Simulation summary

formula & symmetry & case & functional & slab thickness between the outermost non-H nuclei [angstrom] & smallest separation between two non-hydrogen atoms [angstrom] \\
\hline
SnGe & P-3m1 & (10-10) surface, 7.4 Å film, hydrogen-capped & DFT-PBEsol & 5.195 & 2.447 \\
Ge5Si & Imm2 & (010) surface, 12.1 Å film, hydrogen-capped & DFT-PBE & 9.991 & 2.417 \\
C & Ia-3 & (001) surface, 8.9 Å film, hydrogen-capped & DFT (r2SCAN) & 7.446 & 1.447 \\
Si & Ia-3 & (110) surface, 4.7 Å film, hydrogen-capped & DFT-PBE & 4.618 & 2.322 \\
(001) GeSi$_3$ surface & P2/m & d$_{slab}$ = 20.3 Å, hydrogen termination & DFT-PBE & 17.99 & 2.349 \\
(11$\bar{2}$0) SnGe$_3$ surface & R3m & d$_{slab}$ = 8.4 Å, hydrogen termination & DFT-PBEsol & 6.417 & 2.447 \\
hexagonal-diamond Ge & P63/mmc & (10-11) surface, 10.7 Å film, hydrogen-capped & DFT-PBEsol & 10.51 & 2.435 \\
(10$\bar{1}$0) Ge$_3$Si surface & P6$_3$mc & d$_{slab}$ = 3.4 Å, hydrogen termination & DFT-PBEsol & 2.251 & 2.392 \\
Si3GeSn2 & P3m1 & (11-20) surface, 8.2 Å film, hydrogen-capped & DFT (r2SCAN) & 6.901 & 2.358 \\
SnSi7 & Cmm2 & (010) surface, 14.3 Å film, hydrogen-capped & DFT-PBEsol & 13.03 & 2.348 \\
(010) SnSi$_2$ surface & Imm2 & d$_{slab}$ = 18.4 Å, hydrogen termination & DFT-PBEsol & 16.30 & 2.346 \\
(11$\bar{2}$0) Si$_2$GeSn surface & R3m & d$_{slab}$ = 10.3 Å, hydrogen termination & DFT (r2SCAN) & 8.413 & 2.392 \\